HSE gives RaBaTe$_{6}$ in P-4 (remark: doubtful: it includes the strain energy of another functional's geometry) an energy of mixing from RaTe3 and BaTe3 in the P-421m structure of 0.340 meV/atom.